Computed values

| Formula | System | Theory | Magnetic moment within the SiCl's atomic spheres (at 9.69 fs) [μB] | Magnetic moment within the SiCl's atomic spheres (at 20.1 fs) [μB] | Magnetic moment within the SiCl's atomic spheres (at 33.47 fs) [μB] | Magnetic moment within the SiCl's atomic spheres (at 48.68 fs) [μB] | Magnetic moment within the SiCl's atomic spheres (at 64.08 fs) [μB] | Magnetic moment within the SiCl's atomic spheres (at 86.08 fs) [μB] |
|---|---|---|---|---|---|---|---|---|
| Si0.5Ge0.5(100)-(2×1) with one H on each dimer atom, then H replaced by Cl at 3.3 per nm² | recoil ejection of SiCl from the surface, one trajectory at a recoil energy of 9.558 eV, collective outward-normal kick to SiCl, 2 Si-Si and 1 Si-Ge surface bonds, Si 2.00 Å below the highest atom, 1.22 nm² cell, 0 K | r²SCAN molecular dynamics | 0.00 | 0.00 | 0.00 | 0.00 | 0.04 | 0.00 |